Computed values

Si-terminated TiSi(210) (lattice constants b < c < a) with adsorbed SiBrCl; rev-vdW-DF2; net Bader charge on the adsorbate -0.64 e; work function change on adsorption (one adsorbate per 0.97 nm²) 0.09 eV; highest harmonic wavenumber of the adsorbate 370 cm-1
SiH3 on the mixed nickel/silicon-terminated NiSi (111) surface; rev-vdW-DF2; net Bader charge on the adsorbate 0.07 e; work function change on adsorption (one adsorbate per 1.16 nm²) -0.03 eV; highest harmonic wavenumber of the adsorbate 2150 cm-1
GaEt3 adsorbed on Ru(0001), with a full layer of H in fcc hollows, coverage 0.99 per nm², intact; r²SCAN+rVV10; net Bader charge on the adsorbate -0.04 e; work function change on adsorption -0.12 eV
trisilylamine adsorbed on AlN(0001), with NH2 on three in four of the top Al atoms and NH3 on the rest, molecular adsorption, coverage 1.00 nm⁻²; r²SCAN+rVV10 (remark: the slab has an unscreened polarization field); net Bader charge on the adsorbate -0.01 e; vacuum level shift on adsorption 0.21 eV